Simulation summary

Crystal & Space group & Functional & Result \\
\hline
Ga1 O2 Rb1 & I-42d, #122 & an optimally tuned hybrid (PBE-based, with a spin-orbit correction) & calculated excess of the least direct gap over the band gap, by the optimally tuned hybrid 0.03 eV \\
LaB2C2 & P4/mbm & r2SCAN meta-GGA & net magnetic moment 0.0 μB per atom \\